Compound	Space group	System	Method	Remark	Result
Sc5CN4	#87	(001) face, 6.7 Å film	HSE06	-	electron work function 4.3 eV
CsK2CdF5	#71	-	HSEsol	-	calculated electronic band gap 6.2 eV
CaLaRh4In2	#187	-	r2SCAN	-	unit-cell edge length a 4.550 angstrom; unit cell dimension c 9.108 angstrom; density ρ 8.340 g/cm³; ⟨dNN⟩ 2.757 angstrom; shortest interatomic distance d_min 2.671 angstrom
Co2NiAgAl4	Cmmm	(100) surface, 12.1 Å film	PET-OMat-S (machine-learned potential)	-	specific surface energy 1.7 J m-2
Na3Sr3La3O2F16	P1	close pair	PET-OMat-S (machine-learned potential)	-	defect pairing energy (negative when pairing is favourable) -1.914 eV
Ag2In2Te3S	#5	-	r2SCAN	-	atomic volume 31 Å3/atom
ZnCo3Te4O12	P-1	-	PBEsol	not the ground state	longitudinal wave velocity of the polycrystalline aggregate 5.216 km s⁻¹; aggregate shear-wave velocity VS 2.787 km s⁻¹; Debye temperature from elastic wave velocities 409.5 K
Ti3ZnN	#194	(10-10) face, 19.6 Å film	OFR2	-	electron work function 4.3 eV
TiNb3	Fm-3m	-	r2SCAN	-	atomic volume 18 Å3/atom
K3Ag2F7	Ccce	neutral Ag vacancy, 24-atom cell	r2SCAN	-	near-Fermi-level density of states (DOS, window half-width ≈ 0.4 eV) 0.350 states/eV per atom
BaZn2O3	#71	-	GAM	-	average electronic part of the relative permittivity 4.524; mean long-wavelength refractive index 2.127
Cs2MgBr4	#139	-	PBEsol	-	C44 3.87 GPa; largest normal-mode wavenumber at the simulation cell's Brillouin-zone center 226.3 cm-1; Poisson's ratio (Voigt–Reuss–Hill average) 0.309; longitudinal wave velocity of the polycrystalline aggregate 2.601 km s⁻¹; aggregate shear-wave velocity VS 1.366 km s⁻¹; Debye temperature from elastic wave velocities 138.1 K